First-principles data

pair of bare Cu(111) and, as its reference, amorphous TiO₂ with 4.1 OH/nm², initial uptake of (cyclopentadienyl)trimethoxohafnium with no inhibitor, precursor pressure of 10 Pa by transition-state theory on optB88-vdW//r²SCAN+rVV10 (no better than guessing on published processes) (remark: r2SCAN+rVV10 missed its lab check on sticking probabilities; first steps on ideal surfaces, not a film's selectivity; one patch of a glass that a learned potential made; the limits are for a further step that takes 1 s or no time; this approach missed its lab check on selectivity; uptake on TiO2 may be too high) => lower bound on log10 of the ratio of uptake rates, Cu(111) to TiO₂, at 150 °C -6.0, lower bound on log10 of the ratio of uptake rates, Cu(111) to TiO₂, at 250 °C -8.6, lower bound on log10 of the ratio of uptake rates, Cu(111) to TiO₂, at 350 °C -10.5, upper limit of the common logarithm of the uptake rate on Cu(111) divided by that on TiO₂, 150 °C -4.4, upper limit of the common logarithm of the uptake rate on Cu(111) divided by that on TiO₂, 250 °C -5.1, upper limit of the common logarithm of the uptake rate on Cu(111) divided by that on TiO₂, 350 °C -5.5